niobium manganese silicide Nb₂MnSi₃ [P6₃/mmc, #194]
functional: DFT-r2SCAN
mean Bader basin volume (Nb): 13.9 Å³
mean Bader basin volume (Mn): 11.7 Å³
mean Bader basin volume (Si): 13.6 Å³

MgHfPt6 [P4/mmm]
functional: DFT-r2SCAN
reflectance (450 nm): 65 %
reflectance (550 nm): 57 %
reflectance (633 nm): 54 %
reflectance (650 nm): 54 %

Ir₃Zn₈ intermetallic [C2/m, #12]
functional: DFT-r2SCAN
mean Bader basin volume (Ir): 19.4 Å³
mean Bader basin volume (Zn): 11.4 Å³

CrVO3 [P1]
functional: r²SCAN+U
largest spin moment within a sphere: 2.43 μB

LaRhPtSn₂ intermetallic [P4/nmm, #129]
functional: DFT-r2SCAN
states at the Fermi level per eV per atom of its element (La 5d): 0.66
states at the Fermi level per eV per atom of its element (La 4f): 0.071
states at the Fermi level per eV per atom of its element (Rh 4d): 0.59
states at the Fermi level per eV per atom of its element (Pt 5d): 0.17
states at the Fermi level per eV per atom of its element (Sn 5s): 0.027
states at the Fermi level per eV per atom of its element (Sn 5p): 0.30

CuNpO4 [P21/c]
functional: r²SCAN+U
largest spin moment within a sphere: 0.97 μB
mean spin splitting in the top 1 eV of filled states: 0.035 eV
mean spin splitting in the bottom 1 eV of empty states: 0.038 eV
best other order less best altermagnet: 1.3 meV per magnetic atom

bismuth aluminum telluride BiAl₂Te₄ [P4/nnc, #126]
functional: r²SCAN+rVV10
nearest neighbours (Al–Te): 2.63 Å
nearest neighbours (Bi–Bi): 3.16 Å

Dy2Tl [Pmmn]
functional: DFT-r2SCAN
electrons per atom (filled shells, Dy 5d): 2.0
band centre from the Fermi level (filled shells, Dy 5d): -1.51 eV
electrons per atom (filled shells, Tl 6s): 1.3
band centre from the Fermi level (filled shells, Tl 6s): -7.01 eV
electrons per atom (filled shells, Tl 6p): 2.5
band centre from the Fermi level (filled shells, Tl 6p): -1.75 eV

ordered Hf₀.₅Ti₀.₅CoCuAl [P4̄m2, #115]
functional: DFT-r2SCAN
mean Bader charge (Hf): 1.44 e
mean Bader charge (Ti): 1.34 e
mean Bader charge (Co): -1.45 e
mean Bader charge (Cu): -1.22 e
mean Bader charge (Al): 1.28 e

Ca₂CI [P2/m, #10]
functional: r²SCAN+rVV10
volume: 26.8 Å³ per atom

Y2RhPd [Pmc21]
functional: DFT-r2SCAN
unscreened plasma energy of free electrons: 3.41 eV
least unscreened plasma energy over polarisations: 3.14 eV
lowest plasmon: 10.61 eV
plasmonic quality −ε1/ε2 at 633 nm: 0.04
sunlight absorbed by an opaque piece: 44 %
daylight through a 10 nm film: 27 %

lithium indium oxide LiIn₅O₈ [F4̄3m, #216]
functional: DFT-r2SCAN
electrons per atom (filled shells, In 5s): 0.6
band centre from the valence band top (filled shells, In 5s): -4.36 eV
electrons per atom (filled shells, In 5p): 0.7
band centre from the valence band top (filled shells, In 5p): -2.71 eV
electrons per atom (filled shells, O 2p): 5.0
band centre from the valence band top (filled shells, O 2p): -1.82 eV

HfNbMnCo intermetallic [F4̄3m, #216]
functional: DFT-r2SCAN
states at the Fermi level: 0.46 per eV per atom

Sr₃MgSn₆ intermetallic [R3̄c, #167]
functional: DFT-r2SCAN
formation energy: -0.49 eV per atom

Sc₅As₄S [Immm, #71]
functional: DFT-r2SCAN
mean Bader charge (Sc): 1.68 e
mean Bader charge (As): -1.72 e
mean Bader charge (S): -1.49 e

strontium actinium nitride Sr₃Ac₂N₄ [C2/m, #12]
functional: DFT-r2SCAN
states at the Fermi level per eV per atom of its element (Sr 4d): 0.054
states at the Fermi level per eV per atom of its element (Ac 6d): 0.048
states at the Fermi level per eV per atom of its element (Ac 5f): 0.021
states at the Fermi level per eV per atom of its element (N 2p): 0.29